Ti2RhNiAg2Al2 in F222, no. 22 | HSE06 (remark: doubtful: it includes the strain energy of another functional's geometry) | energy relative to the P-4m2 order: 78.64 meV/atom
Hg4SSe2Te in Pmm2 | PBEsol | energy relative to the P-4m2 order: 1.663 meV/atom
Mn2IrCo2PdGa2 in P4mm | BEEF-vdW (remark: doubtful: it includes the strain energy of another functional's geometry) | energy relative to the P-4m2 order: 55.94 meV/atom
Ga4NPAs2 in Pmm2 | PBEsol | energy relative to the P-4m2 order: -5.631 meV/atom